amorphous In-Zn oxide (In:Zn = 2:1), In atom (bonded to 6 O; 3.53 Å from the defect) at an O vacancy holding one H (charge +1; as H on metal; the missing O was bonded to 3 In and 1 Zn; nearest metals Zn at 2.0 Å, In at 2.1 Å, In at 2.2 Å, In at 2.8 Å and In at 3.5 Å) by HSE06 on r2SCAN geometries (remark: such values missed their lab check, which had only other elements; a learned potential made the glass) -> C_Q(¹¹⁵In) -119 MHz
wurtzite Al0.67Sc0.33N with Zn on 8.33% of the cation sites and Si on 8.33% of the cation sites, stress-free, one quasi-random Al24Sc16Si4Zn4N48 cell, uniform polarization reversal through the layered hexagonal structure by r2SCAN+rVV10 -> transition-state cell volume normalised by the number of cation sites 21.94 Å³, c/a ratio at the transition state 1.268, computed E_gap (at the transition state) 1.74 eV